Computed values

## the transition state for diffusion of O into the Ru(0001) surface, the most weakly bound atom of an adsorbed layer of 10.5 O atoms/nm² (6 per cell), with the others left on the surface, between its most stable site up to 2.15 Å deep and that 2.15 to 4.3 Å deep
rev-vdW-DF2 results
lower of the two O vibrational frequencies perpendicular to the path (host atoms fixed): 606 cm^-1
higher of the two O vibrational frequencies perpendicular to the path (host atoms fixed): 684 cm^-1

## O at a subsurface interstitial site of W(110), oxygen overlayer of 5.3 atoms/nm² (3 per cell), most loosely bound atom at its most stable interstitial site within a depth of 2.15 Å, others left adsorbed
rev-vdW-DF2 results
remark: metastable, as a structure with another adatom moved lies lower
ν_min(O) (lowest of 3 modes, fixed host): 323 cm^-1
O vib. freq. (fixed host, 2nd highest of 3 modes): 453 cm^-1
highest of the three vibrational frequencies of O (host atoms fixed): 668 cm^-1

## one oxygen atom introduced into the amorphous Ti35Si22N43 structure, in one cell, at the most stable site, with nearby atoms Si 1.67, Si 1.70, Ti 2.27 Å away
DFT-r2SCAN results
remark: a most stable site has a host atom moved to another place, and a lower one may have been missed; a learned potential made the glass
oxygen vibrational wavenumber in the fixed host (lowest of three modes): 323 cm^-1
intermediate of the three vibrational eigenfrequencies of the O atom in a static host: 515 cm^-1
highest of the three O vibrational frequencies with host atoms fixed: 813 cm^-1